DFT results

cyclo-CH(SiI₃)CHCHCHCH/CoSi(100) (Co/Si termination); rev-vdW-DF2; shortest adsorbate-to-substrate I–Co bond distance: 2.60 Å; shortest adsorbate-to-substrate C–Co bond distance: 2.07 Å; shortest adsorbate-to-substrate C–Si bond distance: 2.32 Å; longest I-Si bond length in the adsorbate: 2.56 Å; Si-C bond length of the adsorbed species: 1.90 Å; longest carbon-carbon bond length in the adsorbate: 1.54 Å